Calculated properties

* Ge4SiTe6 (Cc): a photodiode's simulation (drift-diffusion, with HSE06's gap and AMSET on r2SCAN's bands) photodetector bandwidth 7.36 GHz, bandwidth-efficiency product 7.36 GHz, saturation current density J_sat 1130.2 A/cm²